First-principles data

| Compound | Symmetry | Case | Method | Remark | Result |
|---|---|---|---|---|---|
| Ag<sub>6</sub>STeI<sub>2</sub> | C2 | -1.5% [001] uniaxial strain | PBE0@PBE | - | calculated smallest direct gap 2.064 eV |
| HfTaNi<sub>6</sub> | P-6m2 | +2% (11-20) biaxial strain, out-of-plane dimension fixed | DFT (PBEsol) | - | density of states within about 0.2 eV of the Fermi level 0.472 states/eV per atom; energy relative to the unstrained cell 14.56 meV/atom; mean in-plane stress, positive in tension 9.455 GPa |
| PdPb4 | Ccce | -1% uniaxial strain along [010] | DFT (PBEsol) | - | volume 26.8 Å³/atom |
| TaMnFe | Amm2 | - | PET-OMat-S (machine-learned potential) | - | shear modulus (Hill average) 80.02 GPa; Young's modulus (Hill average) 212.1 GPa; Poisson's ratio (Hill average) 0.326; longitudinal speed of sound in a polycrystal 4.967 km/s; transverse speed of sound in a polycrystal 2.526 km/s; elastic Debye temperature 359.6 K |
| Sn<sub>2</sub>OF<sub>2</sub> | C2/m | -0.75% [001] uniaxial strain | HSE06@PBE | doubtful: the k-points may have missed a band edge, or a crossing of bands | calculated band gap 3.23 eV |
| Li<sub>2</sub>Ag | P6/mmm | - | DFT (PBE) | - | bulk modulus 33 GPa |
| ordered Sc<sub>0.5</sub>In<sub>0.5</sub>N | R-3m | ε<sub>biax</sub> = +3.6% in the (0001) plane | DFT (PBEsol) | - | energy relative to the unstrained cell 38.43 meV/atom; mean in-plane stress, positive in tension 13.77 GPa |
| InPbSi | P63/mmc | - | DFT (PBEsol) | - | density of states within about 0.2 eV of the Fermi level 0.427 states/eV per atom |
| GeHfCSn | P3m1 | - | DFT (PBEsol) | - | formation energy 0.43 eV/atom |
| Ba3SSe2 | P-6m2 | - | PBE+D3 | - | volume 34.7 Å³/atom |
| VAl<sub>3</sub>N | Pm-3m | at the lattice parameters of VFe<sub>3</sub>N | LAK | - | density of states within about 0.2 eV of the Fermi level 0.613 states/eV per atom; spin polarisation near the Fermi level -99.15 %; largest spin moment on one atom 0.956 μB |
| MgMnSSe | Pmm2 | at the lattice parameters of MgZnSSe | DFT (PBE) | - | net magnetic moment 1.25 μB/atom |
| ordered Ge<sub>0.625</sub>Si<sub>0.375</sub> | P3m1 | ε<sub>biax</sub> = +1% in the (0001) plane | DFT (PBE) | - | calculated band gap 0.19 eV |
| ordered Hf<sub>0.25</sub>Zr<sub>0.75</sub>C | Pm-3m | - | RPBE | - | density of states within about 0.2 eV of the Fermi level 0.141 states/eV per atom |
| TaW3N4 | P-3m1 | - | r2SCAN meta-GGA | - | density of states within about 0.2 eV of the Fermi level 0.279 states/eV per atom |
| TaGeSi | Fdd2 | +1% [100] uniaxial strain | DFT (PBEsol) | - | volume 15.3 Å³/atom |
| ordered W<sub>0.5</sub>Mo<sub>0.5</sub>Ge<sub>0.25</sub>Si<sub>1.75</sub> | P4mm | ε<sub>biax</sub> = -2.4% in the (001) plane | PET-OMat-S (machine-learned potential) | - | energy relative to the unstrained cell 23.09 meV/atom; mean in-plane stress, positive in tension -11.49 GPa |
| Ge<sub>11</sub>C | P3m1 | ε<sub>biax</sub> = +1.6% in the (0001) plane | PET-OMat-S (machine-learned potential) | - | energy relative to the unstrained cell 5.020 meV/atom; mean in-plane stress, positive in tension 2.221 GPa |
| TaAl2 | P6222 | - | PET-OMat-S (machine-learned potential) | - | volume 16.8 Å³/atom |
| ordered CsSnCl<sub>1.5</sub>Br<sub>1.5</sub> | Cm | - | MACE-MPA-0 (machine-learned potential) | - | bulk modulus 12 GPa |
| ordered W<sub>0.5</sub>Mo<sub>0.5</sub>S<sub>1.75</sub>Se<sub>0.25</sub> | P3m1 | ε<sub>biax</sub> = +1% in the (0001) plane | PBE+D3(BJ) | - | mean electron effective mass 0.65 m_e |
| InGa5N3Sb3 | Cm | - | rSCAN | - | density of states within about 0.4 eV of the Fermi level 0.193 states/eV per atom |
| ZrPtSe<sub>4</sub> | P-3m1 | - | GFN1-xTB (tight binding) | doubtful: it relaxed to a cell whose proportions differ from the given one's by over 8%; without LO-TO splitting | highest zone-center phonon frequency 208 cm-1 |
| MnFeNi<sub>2</sub> | Pmmm | ε<sub>biax</sub> = -2% in the (001) plane | DFT (PBEsol) | - | density of states within about 0.4 eV of the Fermi level 0.977 states/eV per atom; largest spin moment on one atom 2.672 μB; energy relative to the unstrained cell 12.74 meV/atom; mean in-plane stress, positive in tension -9.140 GPa |
| Ti4NiCu3Al4 | Pm | -0.75% biaxial strain in the (001) plane | DFT (PBE) | - | density of states within about 0.4 eV of the Fermi level 0.834 states/eV per atom; spin polarisation near the Fermi level 2.91 %; largest spin moment on one atom 0.809 μB; energy relative to the unstrained cell 1.491 meV/atom; mean in-plane stress, positive in tension -2.039 GPa |
| ordered Ga<sub>0.6</sub>Al<sub>0.4</sub>Sb | R3m | - | MACE-MPA-0 (machine-learned potential) | - | volume 29.8 Å³/atom |
| CsCl-type TaMo | - | ε<sub>biax</sub> = +0.5% in the (111) plane | EAM (force field) | - | energy relative to the unstrained cell 0.958 meV/atom; mean in-plane stress, positive in tension 1.838 GPa |
| ordered WSe<sub>1.5</sub>Te<sub>0.5</sub> | - | isolated sheet, +0.75% in-plane uniaxial strain perpendicular to the shortest lattice vector | MACE-MPA-0 (machine-learned potential) | - | energy relative to the unstrained cell 0.562 meV/atom; uniaxial stress, positive in tension 0.726 N/m |
| Sn<sub>4</sub>C<sub>3</sub>Ge | Amm2 | - | PET-MAD-S 1.6 (machine-learned potential) | - | volume 18.9 Å³/atom |
| TaVSe5 | Pm | +2% biaxial strain in the (001) plane | HSE03 | - | calculated smallest direct gap 0.837 eV |
| TaAl3 | I4/mmm | - | DFT (PBEsol) | - | formation energy -0.24 eV/atom |
| Zr2TiCrN4 | P2/m | - | PET-OMat-S (machine-learned potential) | - | shear modulus (Hill average) 117.7 GPa; Young's modulus (Hill average) 300.1 GPa; highest zone-centre vibration of the computed cell 541.0 cm⁻¹; Poisson's ratio (Hill average) 0.275; longitudinal speed of sound in a polycrystal 7.598 km/s; transverse speed of sound in a polycrystal 4.235 km/s |